Calculated properties

At the r²SCAN+rVV10 on rev-vdW-DF2 geometries level, an ordered monolayer of the carboxylic acid C13H10O2 (R-COOH → RCOO* + ½ H2, R = biphenyl-4-yl) on clean molybdenum (110) surface (grafting density 3.58 molecules/nm², 1 per simulation cell) (remark: this kind of calculation missed its lab check; such changes were mostly too negative; a carboxylate has bent over, and binds through its carbon too) shows a work function change upon coating of -0.85 eV.
At the r²SCAN+rVV10 on rev-vdW-DF2 geometries level, an ordered monolayer of the thiol C11H24OS (R-SH → RS* + H*, R = 11-hydroxyundecyl, H* on a surface anion) on pristine anatase TiO₂(101) (grafting density 5.17 molecules/nm², 2 per simulation cell) (remark: this kind of calculation missed its lab check; such changes were mostly too negative; protons moved, so the layer isn't quite the equation's product) shows a ΔWF upon coating (vacuum-level offset, band bending not included) of -0.43 eV.
According to rev-vdW-DF2, an ordered monolayer of the silanetriol C12H12O3Si (O-H* + R-Si(OH)3 → O-Si(OH)2R* + H2O, R = biphenyl-4-yl) on hydroxylated α-Al2O3(0001), with 15.3 bridging OH per nm² (5.11 molecules per nm², 2 per cell) (remark: this kind of calculation missed its lab check; such changes were mostly too negative; the silanes aren't cross-linked) has a ΔWF upon coating (vacuum-level offset, band bending not included) of 1.01 eV.
According to optB88-vdW on rev-vdW-DF2 geometries, an ordered monolayer of the phosphonic acid C12H27O3P (R-PO(OH)2 → RPO3* + H2, R = dodecyl) on clean copper (100) surface (grafting density 3.94 molecules/nm², 1 per simulation cell) (remark: this kind of calculation missed its lab check; such changes were mostly too negative; noisy by about 0.05 eV) has a work function change upon coating of 0.00 eV.
According to BEEF-vdW on rev-vdW-DF2 geometries, an ordered monolayer of the alcohol C8H18O (R-OH → RO* + ½ H2, R = octyl) on clean tungsten (110) surface (grafting density 4.04 molecules/nm², 2 per simulation cell) (remark: this kind of calculation missed its lab check; such changes were mostly too negative) has a work function change upon coating of -2.16 eV.
According to optB88-vdW on rev-vdW-DF2 geometries, an ordered monolayer of the thiol C12H10S (R-SH → RS* + H*, R = biphenyl-4-yl, H* on a surface anion) on bare m-HfO₂(001) surface (grafting density 3.79 molecules/nm², 2 per simulation cell) (remark: this kind of calculation missed its lab check; such changes were mostly too negative) has a ΔWF upon coating (vacuum-level offset, band bending not included) of -1.28 eV.
According to rev-vdW-DF2, an ordered monolayer of the carboxylic acid C7H6O2 (R-COOH → RCOO* + ½ H2, R = phenyl) on unfunctionalized TiN(100) (grafting density 3.74 molecules/nm², 1 per simulation cell) (remark: this kind of calculation missed its lab check; such changes were mostly too negative) has a work function change upon coating of -0.19 eV.
At the r²SCAN+rVV10 on rev-vdW-DF2 geometries level, an ordered monolayer of the carboxylic acid C13H23F3O2 (R-COOH → RCOO* + H*, R = 12,12,12-trifluorododecyl, H* on a surface anion) on unfunctionalized Cu₂O(111) (grafting density 3.23 molecules/nm², 1 per simulation cell) (remark: this kind of calculation missed its lab check; such changes were mostly too negative; a non-stoichiometric surface may be more stable; protons moved, so the layer isn't quite the equation's product; includes a rearrangement of the surface) shows a ΔWF upon coating (vacuum-level offset, band bending not included) of -0.57 eV.
According to r²SCAN+rVV10 on rev-vdW-DF2 geometries, an ordered monolayer of the amine C10H6F17N (R-NH2 → RNH2*, R = 1H,1H,2H,2H-perfluorodecyl) on bare m-WO₃(001) surface (grafting density 3.69 molecules/nm², 2 per simulation cell) (remark: this kind of calculation missed its lab check; such changes were mostly too negative) has a ΔWF upon coating (vacuum-level offset, band bending not included) of -0.61 eV.
According to BEEF-vdW on rev-vdW-DF2 geometries, an ordered monolayer of the aminosilane C14H16F17NSi (O-H* + R-SiMe2(NMe2) → O-SiMe2R* + HNMe2, R = 1H,1H,2H,2H-perfluorodecyl) on (0001) plane of low quartz (α-SiO₂) with a silanol number of 9.7 OH/nm² (all geminal) (grafting density 2.44 molecules/nm², 2 per simulation cell) (remark: this kind of calculation missed its lab check; such changes were mostly too negative) has a ΔWF upon coating (vacuum-level offset, band bending not included) of -0.14 eV.
At the optB88-vdW on rev-vdW-DF2 geometries level, an ordered monolayer of the alcohol C4H10O (R-OH → RO* + ½ H2, R = butyl) on clean ruthenium (0001) surface (grafting density 4.54 molecules/nm², 2 per simulation cell) (remark: this kind of calculation missed its lab check; such changes were mostly too negative; noisy by about 0.05 eV) shows a work function change upon coating of -1.74 eV.
According to optB88-vdW on rev-vdW-DF2 geometries, an ordered monolayer of the sulfonic acid C18H38O3S (R-SO3H → RSO3* + ½ H2, R = octadecyl) on clean cobalt (0001) surface (grafting density 4.76 molecules/nm², 1 per simulation cell) (remark: this kind of calculation missed its lab check; such changes were mostly too negative; noisy by about 0.05 eV) has a work function change upon coating of -1.98 eV.